## CCHCHCCHCC on Rh(211)
rev-vdW-DF2 results
shortest bond from adsorbate C to surface Rh: 1.98 Å
longest C-C bond length within the adsorbate: 1.47 Å